* alpha-quartz silicon(IV) oxide, Au interstitial (Au_{i}), charge 0, spin 1/2, about C1 symmetry, nucleus: O with 2 Si at 1.62 to 1.70 Å, 2.58 Å from the atom with the most spin: HSE06 (remark: this charge is never the stable one) p contribution to the site's PAW-sphere spin magnetisation 0.119 electrons
* monoclinic HfO2 (space group P21/c), vacancy of Hf, charge +1, spin 1/2, about C1 symmetry, nucleus: O with 3 Hf at 2.10 to 2.22 Å and 1 O at 2.19 Å, with the most spin: HSE06 (remark: a lower, rearranged state exists; the state is in doubt) p contribution to the site's PAW-sphere spin magnetisation 0.561 electrons